Simulation summary

Task: estimate the r²SCAN result for the (110) B2 CoTi surface (Pm-3m) (slab thickness = 4.2 Å) (remark: doubtful: it includes the strain energy of another functional's geometry).
Answer: surface energy 2.22 J/m2

Q: What does PBE give for the (001) HfTiN2 surface (Pmmn) (slab thickness = 15.8 Å)?
A: The surface energy is 2.30 J/m2.

Task: estimate the PW91 result for the (001) C49 HfSi2 surface (Cmcm) (slab thickness = 7.3 Å) (remark: doubtful: it includes the strain energy of another functional's geometry).
Answer: surface energy 1.50 J/m2

Q: What does PBE give for the (100) surface of Ti2IrNiGe2 (Pmn21) (5.8 Å film)?
A: The surface energy is 1.97 J/m2.

Q: What does PW91 give for the (110) cubic ZrC surface (slab thickness = 11.6 Å) (remark: doubtful: it includes the strain energy of another functional's geometry)?
A: The surface energy is 3.36 J/m2.
Experiment gives ZrC (Fm-3m) a mean surface energy of 0.9 J/m².

Q: What does PET-OMAD-S (machine-learned potential) give for the (010) surface of In2AlP3 (Imm2) (6.1 Å film)?
A: The surface energy is 0.79 J/m2.

Q: What does PBE give for the (10-11) surface of AuAg (R-3m) (5.0 Å film)?
A: The surface energy is 0.81 J/m2.

Q: What does LDA give for the (0001) δ-Pd2Al3 surface (slab thickness = 20.9 Å) (remark: doubtful: it includes the strain energy of another functional's geometry)?
A: The surface energy is 1.62 J/m2.

Q: What does PET-OMat-S (machine-learned potential) give for the (100) Ge4S3Se5 surface (C2) (slab thickness = 10.2 Å)?
A: The surface energy is 0.28 J/m2.

Q: What does LDA give for the (001) body-centered cubic Mo surface (slab thickness = 9.5 Å) (remark: doubtful: it includes the strain energy of another functional's geometry)?
A: The surface energy is 3.61 J/m2.
Experiment gives Mo (Im-3m) a mean surface energy of 1.96 J/m² (at melting point).

Q: What does LDA give for the (010) Hf4ZnSn surface (C2/m) (slab thickness = 7.3 Å) (remark: doubtful: it includes the strain energy of another functional's geometry)?
A: The surface energy is 2.07 J/m2.

Task: estimate the LDA result for the (11-20) Cd2HgS2Te surface (P3m1) (slab thickness = 8.6 Å) (remark: doubtful: it includes the strain energy of another functional's geometry).
Answer: surface energy 0.33 J/m2

Task: estimate the r²SCAN result for a (001) slab of anhydrite (CaSO4) (slab thickness = 3.5 Å).
Answer: surface energy 0.48 J/m2

Task: estimate the PET-OMat-S (machine-learned potential) result for the (010) CoNiGeSi surface (Pmc2_1) (slab thickness = 11.7 Å).
Answer: surface energy 1.88 J/m2

Task: estimate the PET-MAD-S 1.6 (machine-learned potential) result for the (11-20) HgZnS2 surface (P3m1) (slab thickness = 5.9 Å).
Answer: surface energy 0.31 J/m2

Task: estimate the r²SCAN+D3(BJ)+SOC result for the (100) ThRu2Ge2 surface (I4/mmm) (slab thickness = 8.5 Å) (remark: doubtful: it includes the strain energy of another functional's geometry).
Answer: surface energy 2.26 J/m2

Q: What does MACE-MPA-0 (machine-learned potential) give for the (010) ZrTiN2O surface (Cc) (slab thickness = 5.4 Å)?
A: The surface energy is 1.28 J/m2.

Task: estimate the PBEsol result for the (010) Hg2ZnTe3 surface (Imm2) (slab thickness = 13.8 Å) (remark: doubtful: it includes the strain energy of another functional's geometry).
Answer: surface energy 0.19 J/m2

Q: What does PET-MAD-S 1.6 (machine-learned potential) give for the (11-20) Ga2NAs surface (R3m) (slab thickness = 5.5 Å)?
A: The surface energy is 0.50 J/m2.

Task: estimate the LDA result for the (010) TiTaAl4 surface (Amm2) (slab thickness = 7.7 Å).
Answer: surface energy 2.02 J/m2

Task: estimate the LDA result for the (110) MnNiAl2 surface (P4/mmm) (slab thickness = 7.8 Å).
Answer: surface energy 2.14 J/m2

Q: What does optB88-vdW give for the (0001) α-quartz SiO2 surface (slab thickness = 7.4 Å) (remark: doubtful: it includes the strain energy of another functional's geometry)?
A: The surface energy is 2.41 J/m2.
Experimentally, SiO2 (quartz, P3121) has a mean surface energy of 0.78 J/m² (powder).

Q: What does PBEsol give for the (100) In2Te5 surface (I4/m) (slab thickness = 12.0 Å)?
A: The surface energy is 0.24 J/m2.

Q: What does PET-MAD-S 1.6 (machine-learned potential) give for the (0001) hexagonal close-packed Ru surface (slab thickness = 4.2 Å)?
A: The surface energy is 2.66 J/m2.

Task: estimate the PBEsol result for the (11-20) MgSnN2 surface (P3m1) (slab thickness = 6.8 Å).
Answer: surface energy 1.41 J/m2

Task: estimate the PBEsol result for the (11-20) Cd2ZnTe3 surface (P3m1) (slab thickness = 6.7 Å).
Answer: surface energy 0.29 J/m2

Q: What does MACE-MPA-0 (machine-learned potential) give for the (001) BaCuO2 surface (Cmcm) (slab thickness = 4.0 Å)?
A: The surface energy is 0.58 J/m2.

Q: What does PBE give for the (0001) WPb2 surface (P6_222) (slab thickness = 10.1 Å) (remark: doubtful: it includes the strain energy of another functional's geometry)?
A: The surface energy is 0.34 J/m2.

Task: estimate the SevenNet-0 (machine-learned potential) result for the (100) TaWMo surface (I4mm) (slab thickness = 7.9 Å).
Answer: surface energy 3.53 J/m2

Q: What does SevenNet-l3i5 (machine-learned potential) give for the (010) YCN surface (C2/m) (slab thickness = 9.3 Å)?
A: The surface energy is 1.02 J/m2.

Q: What does PET-OMat-S (machine-learned potential) give for the (001) Y5Ru2 surface (C2/c) (slab thickness = 3.6 Å)?
A: The surface energy is 1.11 J/m2.

Task: estimate the PBEsol result for the (100) AgInSe2 surface (P4/nmm) (slab thickness = 7.9 Å).
Answer: surface energy 0.43 J/m2